Simulation summary

According to PBEsol on HSE06 geometries, the zirconium-zinc pair (Zr<sub>Al</sub>–Zn<sub>Al</sub>) in alpha-Al<sub>2</sub>O<sub>3</sub> (charge +1, spin 1/2, about C1 symmetry) has a total spin population on the Al atoms of -0.01 electrons, a total spin population on the O atoms of 0.96 electrons, a total spin population on the Zn atoms of 0.05 electrons and a total spin population on the Zr atoms of 0.00 electrons.